Simulation summary

Within PBEsol+DMFT, monoclinic NbMn2Te6 (space group C2/m, #12) is found to have a maximum long-time d-shell magnetic moment in the paramagnetic phase of 2.798 μB and a largest instantaneous d-shell moment m_inst of 3.126 μB. Zr3Co2PdAl3 (space group P-62m) was studied in PBEsol+DMFT, where its maximum long-time d-shell magnetic moment in the paramagnetic phase equals 0.154 μB, its largest instantaneous d-shell moment m_inst equals 1.450 μB and its effective mass enhancement equals 1.173. Within PBEsol+DMFT, rhombohedral Pd2Ag3 (space group R-3m, #166) is found to have a maximum long-time d-shell magnetic moment in the paramagnetic phase of 0.019 μB, a largest instantaneous d-shell moment m_inst of 0.597 μB and an effective mass enhancement of 1.032. Within PBEsol+DMFT, CoIr3Ga4 (space group Im-3m) is found to have a maximum long-time d-shell magnetic moment in the paramagnetic phase of 0.404 μB, a largest instantaneous d-shell moment m_inst of 1.434 μB and an effective mass enhancement of 1.378. Within PBEsol+DMFT, orthorhombic TaRhCoPt (space group Pmmm, #47) (under uniaxial strain of +0.5% in the [001] direction) is found to have a maximum long-time d-shell magnetic moment in the paramagnetic phase of 0.396 μB, a largest instantaneous d-shell moment m_inst of 1.488 μB and an effective mass enhancement of 1.490. Within PBEsol+DMFT, hexagonal Pd3InSn2 (space group P6/mmm, #191) (ordered P6/mmm structure with 60% unlike-atom pairs) is found to have a maximum long-time d-shell magnetic moment in the paramagnetic phase of 0.009 μB, a largest instantaneous d-shell moment m_inst of 0.686 μB and an effective mass enhancement of 1.012. Within PBEsol+DMFT, trigonal NbWZr2S8 (space group P3m1, #156) (pressure: 1 GPa) is found to have a maximum long-time d-shell magnetic moment in the paramagnetic phase of 0.271 μB, a largest instantaneous d-shell moment m_inst of 1.695 μB and an effective mass enhancement of 1.177. MnRhCoGe (space group F-43m) (-2% uniaxial strain along [111]) was studied in PBEsol+DMFT, where its maximum long-time d-shell magnetic moment in the paramagnetic phase equals 3.627 μB and its largest instantaneous d-shell moment m_inst equals 3.769 μB.